crystal & symmetry & system & functional & remark & ΔE$_{sub}$ [eV] \\
\hline
AlGa$_4$P$_2$Sb$_3$ & Cm, #8 & selenium atom occupying a phosphorus lattice site (next to 1 Al and 3 Ga), 1 out of 6 & rVV10 & doubtful: it includes the strain energy of another functional's geometry & -0.03 \\
Al$_8$Hf$_3$Sc & P3m1, #156 & tin atom occupying an aluminum lattice site (site 3 of 4), 1 out of 24 & DFT (r2SCAN) & - & 1.01 \\
Sr2SnO4 & P42/ncm & K substituting for Sr, 1 in 8 & DFT-PBEsol & - & 4.60 \\
BiCa$_2$O$_4$ & I4$_1$/amd, #141 & molybdenum atom occupying a bismuth lattice site, 1 out of 4 & DFT-PBEsol & - & -4.97 \\
Zn$_4$Hg$_3$Te$_7$ & Cm, #8 & aluminum atom occupying a zinc lattice site (site 1 of 4), 1 out of 12 & SevenNet-0 (machine-learned potential) & - & 0.02 \\
silver aluminum telluride & I$\bar{4}$2d, #122 & nickel atom occupying a silver lattice site, 1 out of 8 & r²SCAN+rVV10 & doubtful: it includes the strain energy of another functional's geometry & 0.70 \\
NiZnLaGe$_2$ & I$\bar{4}$m2, #119 & indium atom occupying a zinc lattice site, 1 out of 5 & SevenNet-0 (machine-learned potential) & - & 0.66 \\
rutile nickel fluoride & - & chlorine atom occupying a fluorine lattice site, 1 out of 16 & DFT (r2SCAN) & - & 2.55 \\
Ti$_2$HfBa$_3$O$_9$ & P$\bar{3}$m1, #164 & antimony atom occupying a titanium lattice site, 1 out of 6 & DFT-PBEsol & - & 5.96 \\
InGa3P3Sb & Pmm2 & As substituting for Sb, 1 in 4 & r²SCAN+D3(BJ)+SOC & doubtful: it includes the strain energy of another functional's geometry & -0.71 \\
MgZnO2 & P3m1 & Al substituting for Zn, 1 in 9 & DFT (LDA) & doubtful: it includes the strain energy of another functional's geometry & -2.67 \\
AlGa$_6$P$_2$As$_5$ & Cm, #8 & selenium atom occupying a phosphorus lattice site (next to 1 Al and 3 Ga), 1 out of 6 & DFT (r2SCAN) & - & 0.87 \\
La3NTe3 & C2/m & O substituting for N, 1 in 4 & DFT-PBEsol & - & -2.62 \\
PtLa$_2$N$_2$ & I4/mmm, #139 & carbon atom occupying a nitrogen lattice site, 1 out of 10 & DFT (r2SCAN) & - & 2.90 \\
211 MAX phase AlTa$_2$C & - & antimony atom occupying a tantalum lattice site, 1 out of 16 & PET-MAD-S 1.6 (machine-learned potential) & - & 4.63 \\
zinc telluride & P6$_4$22, #181 & cobalt atom occupying a zinc lattice site, 1 out of 12 & r²SCAN+rVV10 & - & 1.16 \\